Calculated properties

Task: estimate the DFT (r2SCAN) result for Lu11Y11Ag2O36 (space group P1).
Answer: formation energy -3.47 eV/atom